Calculated properties

When interstitial F at the asymmetric 52.2° grain boundary (3 -4 0)/(2 -11 10) (Σ75) in bcc Mo (site ranked 67 of 129 from the most stable by a learned potential, 0.67 solute atoms per nm²) is calculated with PBEsol (remark: not checked against measurements), the energy change on moving the solute from its most stable site in bulk Mo to this site (negative if bound) is -0.97 eV.